Simulation summary

According to r²SCAN, hexagonal TcMnAs (P-62m, #189) has a magnetization M of 1.29 μB per atom.

According to time-dependent r2SCAN, orthorhombic Ti<sub>3</sub>Mo<sub>4</sub>B<sub>8</sub>C<sub>2</sub> (Immm, #71) has a main peak position of the TDDFT energy-loss function of 25.2 eV.

At the r2SCAN+rVV10 level, monoclinic Zn<sub>2</sub>Si<sub>2</sub>O<sub>3</sub>(BO<sub>3</sub>)<sub>2</sub> (P2<sub>1</sub>, #4) (remark: without LO-TO splitting) shows a highest-frequency Γ mode without LO–TO splitting of 1367 cm⁻¹.

At the PBEsol level, cubic LuZrRh<sub>2</sub> (Fm-3m, #225) shows an ω<sub>ln</sub> of 11.8 meV, a London penetration depth λ<sub>L</sub> in the clean limit of 44 nm, an intrinsic coherence length ξ<sub>0</sub> of 182 nm, a Fermi-surface variation of the superconducting energy gap Δ of 81 % and an electron–phonon coupling constant times mean square phonon energy of 121 meV².